Simulation summary

AgBC$_{4}$N$_{4}$ in P-43m, -3% [001] uniaxial strain, lateral dimensions fixed / DFT (PBEsol) / lowest zone-center optical phonon frequency (negative if imaginary): 16.84 1/cm / average electronic part of the relative permittivity: 2.711 / n$_{∞}$ (orientational average): 1.646 / birefringence Δn (n$_{e}$ − n$_{o}$): -0.017